Computed values

LiNbO3-type ZnSnO3, Hf_Sn defect, 1/8 substitution | DFT-PBEsol | calculated largest energy gap near the Fermi level: 1.566 eV | calculated energy of the lowest unoccupied state relative to the highest occupied state: 1.566 eV; vs measured: undoped ZnSnO3 (R3c): band gap = 3.4 eV
WO3 (space group P-421m), Fe substituting for W, 1 in 8 | DFT-HSE06 (remark: doubtful) | calculated largest energy gap near the Fermi level: 0.973 eV; vs measured: undoped WO3 (P21/c): band gap = 2.68 eV (bulk)